First-principles data

PBEsol run on HfGe2Si3N8 in Pm, #6 finished: density = 5.153 g/cm³, mean distance to the nearest neighbour = 1.779 Å, lattice constant a = 7.826 Å, lattice constant b = 3.045 Å, lattice constant c = 7.835 Å, β of the conventional cell = 116.2 °
PBEsol run on SiC (silicon carbide) in P-6m2, #187 finished: density = 3.728 g/cm³, mean distance to the nearest neighbour = 2.079 Å, lattice constant a = 2.838 Å, lattice constant c = 2.561 Å, shortest distance from Si to another atom = 2.079 Å [observed: SiC (4-layer polytype, P63mc): density 3.2 g/cm³ (ceramic, sintered, mixed 4H/6H, powder with 1.69 wt% O)]
PBEsol run on Co-Ag compound Co3Ag in P-6m2, #187 finished: density = 9.809 g/cm³, mean distance to the nearest neighbour = 2.445 Å, lattice constant a = 2.581 Å, lattice constant c = 8.351 Å, mean distance from the Ag site to its 12 nearest neighbours = 2.659 Å
PBEsol run on In2B2PBi3 in Pmm2, #25 finished: density = 7.341 g/cm³, mean distance to the nearest neighbour = 2.335 Å, lattice constant a = 3.716 Å, lattice constant b = 6.918 Å, lattice constant c = 8.001 Å, mean distance from the B site to its first shell of neighbours = 1.874 Å
PBEsol run on MoN (molybdenum mononitride) in P63mc, #186 finished: density = 7.940 g/cm³, mean distance to the nearest neighbour = 1.967 Å, lattice constant a = 2.927 Å, lattice constant c = 6.199 Å, mean distance from the Mo site to its 4 nearest neighbours = 2.018 Å [observed: MoN (hexagonal): density 9.2 g/cm³ (298 K)]
r2SCAN run on K5AgSe3 in P-62m finished: density = 2.733 g/cm³, mean distance to the nearest neighbour = 2.985 Å, lattice constant a = 8.883 Å, lattice constant c = 4.803 Å, mean distance from the Ag site to its 3 nearest neighbours = 2.619 Å
r2SCAN run on HfCrN2 in P-6 (remark: not the ground state; doubtful) finished: density = 10.12 g/cm³, mean distance to the nearest neighbour = 2.012 Å, lattice constant a = 5.097 Å, lattice constant c = 5.656 Å, mean distance from the Cr site to its first shell of neighbours = 2.031 Å
PBE run on HgSnSeTe in P4/mmm, #123 finished: density = 7.688 g/cm³, mean distance to the nearest neighbour = 3.000 Å, lattice constant a = 4.242 Å, lattice constant c = 6.312 Å, mean distance from the Hg site to its 6 nearest neighbours = 3.052 Å
PBE run on ordered Si0.125Ge0.875 in P-43m, #215, under biaxial strain of -1% in the (001) plane finished: density = 4.838 g/cm³, mean distance to the nearest neighbour = 2.448 Å, shortest distance from Ge to its first shell of neighbours = 2.431 Å, longest distance from Ge to its first shell of neighbours = 2.475 Å
PBE run on Zn3Ge3P4I4 in Imm2, #44 finished: density = 4.640 g/cm³, mean distance to the nearest neighbour = 2.583 Å, lattice constant a = 7.861 Å, lattice constant b = 8.026 Å, lattice constant c = 11.86 Å, mean distance from the I site to its first shell of neighbours = 3.047 Å
r2SCAN run on SnGeSi2Se8 in P3, #143 finished: density = 3.276 g/cm³, mean distance to the nearest neighbour = 2.300 Å, lattice constant a = 6.475 Å, lattice constant c = 12.28 Å, mean distance from the Se site to its first shell of neighbours = 2.316 Å
PBE run on lithium manganese sulfide LiMn2S4 in Fd-3m, #227 finished: density = 3.414 g/cm³, mean distance to the nearest neighbour = 2.342 Å, lattice constant a = 9.842 Å, mean distance from the S site to its 4 nearest neighbours = 2.345 Å
r2SCAN run on Al-Pt compound Al2Pt in I4/mcm, #140 finished: density = 8.595 g/cm³, mean distance to the nearest neighbour = 2.623 Å, lattice constant a = 6.039 Å, lattice constant c = 5.277 Å, mean distance from the Pt site to its 10 nearest neighbours = 2.626 Å [observed: Al2Pt (Fm-3m): density 7.963 g/cm³ (X-ray)]
rev-vdW-DF2 run on Sn4S2SeTe in Pm finished: density = 5.607 g/cm³, mean distance to the nearest neighbour = 2.728 Å, lattice constant a = 4.566 Å, lattice constant b = 4.168 Å, lattice constant c = 23.21 Å, β of the conventional cell = 90.50 °
PBEsol run on Y2O3 (yttria) in P-421c, #114 finished: density = 4.275 g/cm³, mean distance to the nearest neighbour = 2.154 Å, lattice constant a = 7.730 Å, lattice constant c = 5.872 Å, mean distance from the Y site to its 5 nearest neighbours = 2.214 Å [observed: Y2O3 (bcc, Ia-3): density 5.03 g/cm³]
PBEsol run on ordered Sn0.2Si0.8 in C2/m, #12 finished: density = 3.415 g/cm³, mean distance to the nearest neighbour = 2.388 Å, lattice constant a = 13.16 Å, lattice constant b = 3.991 Å, lattice constant c = 9.797 Å, β of the conventional cell = 119.2 °